Calculated properties

Ca4Gd2Mg3 in I4/mmm by PBE => calculated band gap 0.00 eV
BaCo4O8 in C2/m, No. 12 by r2SCAN => site magnetic moment (max.) 0.40 Bohr magnetons, magnetization 0.00 T, min(E_non-FM) − E_FM -2 meV per magnetic atom
CdSO4 in P6222, No. 180 by r2SCAN => calculated band gap 4.21 eV
LiTl2InF6 in Fm-3m, No. 225 by HSE06 => calculated band gap 5.07 eV
YCuAl in P-62m, No. 189 by PBE => average volume per atom 19.3 Å³ per atom
barite (BaSO4) by G₀W₀@r2SCAN, before the exciton => calculated QP gap E_g (G₀W₀, no e–h interaction) 9.58 eV
NaCuSe in P4/nmm, No. 129 by r2SCAN => calculated direct band gap 0.57 eV
Co(OH)2 in P212121 by r2SCAN+rVV10 => net spin moment 0.00 μ_B/atom
SrSc2ThO6 in P21/m, No. 11 by r2SCAN => D_calc 6.34 g/cm³, energy relative to competing phases 34 meV atom⁻¹, E_coh 7.06 eV/atom
PaOBr3 in C2/m, No. 12 by r2SCAN => ε_elec from r2SCAN 4.13
AgBO2 in I-42d, No. 122 by r2SCAN+rVV10 => net spin moment 0.00 μ_B/atom
Ho3RhAu2Cd3H3 in P-62m, No. 189 by r2SCAN => D_calc 10.91 g/cm³, density of states at the Fermi level 0.543 per eV per atom
CuMn2O4 in Imma, No. 74 by r2SCAN => D_calc 5.45 g/cm³, density of states at the Fermi level 0.03 per eV per atom; vs measured: CuMn2O4 (Fd-3m): density = 5270 kg/m³
(C2H7N)(C2N2S4) in P1 by r2SCAN+D4 => formation energy per atom 0.09 eV/atom
TlAl2SbO6 in P-3, No. 147 by r2SCAN+rVV10 => average volume per atom 13.6 Å³ per atom
UVF6 in Fm-3m by r2SCANh => calculated band gap 1.47 eV
MoNiSi in Pnma, No. 62 by r2SCAN => modulus of elasticity in shear 101 GPa, E-modulus 266 GPa
EuLu3Al4 in I4/mmm, No. 139 by r2SCAN => net spin moment 0.00 μ_B/atom
alpha-NaOH in Cmcm, No. 63 by HSE06 => calculated direct band gap 4.81 eV
Zr2RuCd in Fm-3m, No. 225 by r2SCAN => formation energy per atom -0.24 eV/atom
Pd2IBr3 in Cc, No. 9 by HSE06+D3 => average volume per atom 26.2 Å³ per atom
Hf2Zr3Ge3 in P63/mcm, No. 193 by r2SCAN => average volume per atom 19.5 Å³ per atom
NaLi2AlF6 in R3, No. 146 by r2SCAN+rVV10 => D_calc 3.01 g/cm³, energy relative to competing phases 30 meV atom⁻¹, E_coh 4.80 eV/atom
LiLuO2 in P2/m, No. 10 by PBE0 => average volume per atom 12.6 Å³ per atom
LiLa2IrO6 in P21/c, No. 14 by PBE => D_calc 7.51 g/cm³, energy relative to competing phases -58 meV atom⁻¹, E_coh 5.96 eV/atom, density of states at the Fermi level 0.45 per eV per atom
Pb2EuSbO6 in R-3 by the free ion's multiplets => effective paramagnetic moment μ_eff of the isolated f-electron ion at 300 K 3.1 Bohr magnetons
tetragonal Mo2N by r2SCAN => incompressibility 320 GPa; vs measured: Mo2N (phase not stated): bulk modulus = 301 GPa
TaMoO4 in P2/c, No. 13 by r2SCAN => formation energy per atom -2.56 eV/atom
Rb3LaSb2 in Ibam, No. 72 by HSE06 => calculated band gap 1.52 eV
TlCaCl3 in Pnma, No. 62 by DD-RSH-CAM with spin-orbit coupling => calculated band gap 6.37 eV
CsTl2O2F3 in R-3m by r2SCAN+rVV10 => average volume per atom 19.1 Å³ per atom
KAlO2 in I-42d, No. 122 by r2SCAN => net spin moment 0.00 μ_B/atom